DFT results

Crystal; Symmetry; Functional; Result
GdCd4O(BO3)3; Cm; HSE06; theoretical Eg^dir 3.78 eV
V2PtN; P63/mmc; r2SCAN; theoretical Eg 0.00 eV
Y3SbSe; Pnma; r²SCAN+rVV10; N(EF) including spin-orbit coupling 0.51 per eV per atom
Ba2BiSnTe5; Cmc2_1; r²SCAN+rVV10; "average Bader charge of Ba 1.42 e; average Bader charge of Bi 0.81 e; average Bader charge of Sn 0.67 e; average Bader charge of Te -0.86 e"